Calculated properties

At the rev-vdW-DF2//r²SCAN+rVV10 level, the etch step CF3I(g) → CF3 (near the surface, with no covalent bond to it) + I (on 2 Ni) (CF3I breaking its C-I bond) on bare NiO(100) (1.38 nm² cell) (remark: not checked against measurements; no Hubbard U; other bonds change too) shows a ΔE_rxn for the same dissociation from isolated reactants to the lowest-energy product located (not necessarily the bonding shown in the equation) of -1.78 eV.